CaSrICl3 (space group R3m) / revTPSS (remark: doubtful: it relaxed to a cell whose proportions differ from the given one's by over 8%) / direction-averaged hole mass mh (harmonic mean): 1.364 m₀